Computed values

baddeleyite-type HfO2, Mg at the Hf position, spin-polarized, total moment 1 μB at charge state -1 and 0 μB at charge state -2 by DD-r2SCAN (remark: one charge is never the lowest (negative U); such values missed their lab check) => effective phonon energy at charge -1, -1/-2 configuration coordinate 30 meV, lattice relaxation energy in charge state -2, starting from the relaxed structure of charge state -1 1.48 eV, Huang–Rhys factor on the q = -2 potential energy surface, starting from the q = -1 structure 40, effective phonon energy at charge -2, -1/-2 configuration coordinate 33 meV, emission FWHM at 0 K for electron capture in charge state -1 0.57 eV